First-principles data

Compound; Symmetry; Case; Method; Remark; ²⁵Mg isotropic hyperfine coupling constant [MHz]; Axial component b of the ²⁵Mg hyperfine tensor (A∥ = A_iso + 2b) [MHz]
MgO; Fm-3m; Fe on Mg's site, charge 0, spin 2, about C2h symmetry, nucleus: Mg with 6 O at 2.09 to 2.10 Å, 4.22 Å from the atom with the most spin, mean of 2 alike; DD-PBE0 on HSE06 geometries; the isotropic part lacks core polarization; -0.39; -0.09